1. an O vacancy near the interface of amorphous Al2O3 on amorphous InGaZn4O7, 4.1 Å into the amorphous Al2O3 from interface 1, at a site bonded to 3 Al: HSE06 (remark: one site in one model; one charge is only metastable; the defect moves or rebonds away from this site; not converged with the cell's size; a lower structure may be missing; this method missed its lab check) (+2/+1) charge transition level above the VBM of amorphous InGaZn4O7 4.71 eV, separation between the amorphous InGaZn4O7 conduction-band edge and the +2/+1 trap level, EC − Et -2.24 eV, (+2/+1) charge transition level above the VBM of amorphous Al2O3 4.79 eV, separation between the amorphous Al2O3 conduction-band edge and the +2/+1 trap level, EC − Et 0.64 eV, (+2/0) charge transition level above the VBM of amorphous InGaZn4O7 3.81 eV, separation between the amorphous InGaZn4O7 conduction-band edge and the +2/0 trap level, EC − Et -1.33 eV
2. reaction SiN(C(CH3)(NCH(CH3)2))(CH(CH3)2)* → iPr-amd* + Si* on Ni/Si-terminated NiSi(111), iPr-amd: N,N'-diisopropylacetamidinate: RPBE//rev-vdW-DF2 (remark: not checked against measurements) ΔrE for separately adsorbed species 0.10 eV
3. carbon interstitial at the coincident-site interface joining CoAl(110) to the Si-terminated 3C-SiC(111) face, 1 solute per 0.90 nm², 8:11 surface unit cell match, twist angle 12.4°, SiC strain 3.1% and -3.3%: r²SCAN (remark: not checked against measurements; an idealized interface, with no sites tried inside the SiC; the host has moments that may be an artifact; may not be fully relaxed; the interface was relaxed in a higher electronic state) E_seg at the most stable site, relative to a bulk CoAl interstitial site (negative = bound) -2.40 eV
4. the gas-phase dissociative ionization e⁻ + Ni(vtms)(CO)2 → Ni(vtms)(CO)⁺ (rearranged) + CO + 2 e⁻, vtms: vinyltrimethylsilane: B2GP-PLYP-D3(BJ)//ωB97X-D3(BJ) (remark: not checked against measurements; the double hybrid and the other functionals disagree) 0 K thermochemical limit for the reaction 9.85 eV
5. gaseous SiCpMe, name: (cyclopentadienyl)(methyl)silicon: r2SCAN-D4//ωB97X-D3(BJ) (remark: not checked against measurements) first vertical ionization energy 7.70 eV, adiabatic IP 6.92 eV, adiabatic EA with rearrangement of the anion 0.47 eV, vertical detachment energy of the rearranged negative ion 1.11 eV
6. adsorbed Ag cluster of size n = 5 on an isolated MoS2 monolayer with a 1/16 fraction of S vacancies in its top S plane, lowest-energy non-flat-lying structure: r2SCAN+rVV10 d_min(Ag-Ag) in the cluster 2.68 Å, minimum distance to surface S atoms 2.49 Å, total Bader charge of the cluster 0.72 e, net Hirshfeld spin moment of the cluster 0.6 μ_B, cluster/support interaction energy with the isolated cluster kept at its adsorbed geometry (positive for attraction) 4.12 eV
7. amorphous indium gallium oxide (1:2 In:Ga) with one O replaced by Cl, in place of an O atom that had two Ga neighbors at 1.94 and 1.97 Å and one In neighbor at 2.19 Å: r²SCAN (remark: a learned potential made the glass; not checked against measurements; one site in one model; includes a lasting rearrangement of the glass) (+1/−1) thermodynamic transition level below the conduction band edge -1.03 eV
8. gas-phase ion-pair formation e⁻ + P(NMe2) → P⁻ + NMe2⁺ + e⁻: B2GP-PLYP-D3(BJ)//ωB97X-D3(BJ) (remark: not checked against measurements; a ground state's spin is unsure; the ion is taken intact, though it has a lower isomer) 0 K thermochemical limit for the reaction 10.93 eV
9. reactant complex (RC) of the protolysis BCl3(g) + CH3CH(CH3)OH(g) → BCl2OCH(CH3)2(g) + HCl(g), singlet spin state: ωB97X-D3(BJ) entropy minus the summed entropies of the isolated reactants, all at 1 bar and 298 K -170.2 J/(mol K), Hirshfeld partial charge summed over the first reactant's atoms -0.38 e
10. Ta(NH)Br4* on the N-terminated ε-TaN(10-11) surface: RPBE//rev-vdW-DF2 (remark: the same calculation in rev-vdW-DF2 missed its lab check) E_f (vs. Ta(s), HBr(g), NH3(g), H2(g)) -6.55 eV
11. bare monoclinic-phase ZrO2 (-111) substrate, Cl atom (bonded to 2 Zr of the surface) of reacted SiH2Cl2 (split into ClH2Si (on O and Zr) and Cl (on Zr)), adsorption density 0.75 nm⁻²: r2SCAN+rVV10 (remark: other products may be lower) shortest adsorbate–surface Cl–Zr distance 2.62 Å, length of the longest bond from chlorine to surface zirconium 3.13 Å, height relative to the topmost heavy atom of the surface before adsorption 0.9 Å
12. the gas-phase reaction TeEt2 + NH3 → TeEt(NH2) + C2H6: r2SCAN-D4//PBE0-D3(BJ) (remark: not checked against measurements) enthalpy of reaction at 298 K 15.7 kJ/mol